First-principles data

Compound & Space group & System & Method & Remark & Result & measured \\
\hline
MgHgZnS3 & P3m1 & -2.4% (0001) biaxial strain, out-of-plane dimension fixed & MACE-MPA-0 (machine-learned potential) & - & E(ε) − E(0) 11.32 meV/atom; mean in-plane normal stress in the tension-positive convention -3.385 GPa & - \\
B20 PtAl & - & pressure: 3 GPa & DFT (r2SCAN) & - & T_m 1787 K & PtAl (P213) at ambient pressure: melting point 1554 °C, or 1827 K \\
CaTiO3 & Cmcm & - & WC & - & theoretical bandgap energy 2.10 eV & CaTiO3 (Pnma): band gap 3.5 eV (approximate value) \\
NbW3S7Se & Pm & uniaxially strained by -0.75% along [010] & PBE+D3(BJ) & - & average volume per atom 17.8 Å^3/atom & - \\
ordered Sc0.75In0.25N & I4/mmm & - & AM05 & doubtful: it includes the strain energy of another functional's geometry & energy relative to the C2/m ordering with 46% unlike pairs 9.247 meV/atom & - \\
Ni2GaBi & Pmn21 & - & DFT-PBE & - & maximum first-shell Ni–neighbour separation r_max 3.026 Å & - \\
Ru3Pt & Imm2 & - & DFT-PBE & - & electronic density of states near the Fermi level (within about 0.2 eV) 1.142 states/eV per atom; average band velocity magnitude at E_F 3.724 10⁵ m/s & - \\
VO2 & I4/m & - & DFT (LDA) & - & maximum local spin moment 1.124 μ_B & - \\
defect chalcopyrite HgGa2Se4 & I-4 & uniaxially strained by +1.5% along [001] & CHGNet 0.3.0+D3(BJ) (machine-learned potential) & - & average volume per atom 25.5 Å^3/atom & - \\
AuCu2 & P-3m1 & - & PW91+SOC & - & electronic density of states near the Fermi level (within about 0.2 eV) 0.290 states/eV per atom; average band velocity magnitude at E_F 10.47 10⁵ m/s & - \\
CdGePAs & R3m & -3% uniaxial strain along [0001], other dimensions held & DFT-PBEsol & - & electronic density of states near the Fermi level (within about 0.2 eV) 0.336 states/eV per atom; E(ε) − E(0) 8.195 meV/atom; applied uniaxial stress (σ > 0 for tension) -3.591 GPa & - \\
B2NP & P-6m2 & pressure: 2 GPa & PBE+D3(BJ) & - & average volume per atom 12.3 Å^3/atom & - \\
lanarkite (Pb2SO5) & - & - & DFT (r2SCAN) & - & electron effective mass 0.59 m₀ & - \\
ordered Sc0.8In0.2N & I4/mmm & - & DFT-PBEsol & - & heat of formation -1.62 eV/atom & - \\
CuAu-ordered GaAlN2 & P-4m2 & +2% biaxial strain in the (001) plane & DFT-PBE & - & E(ε) − E(0) 6.790 meV/atom; mean in-plane normal stress in the tension-positive convention 4.870 GPa & - \\
Sr4TiV3O12 & C2/m & - & DFT (r2SCAN) & - & magnetic moment per atom 0.15 Bohr magnetons per atom & - \\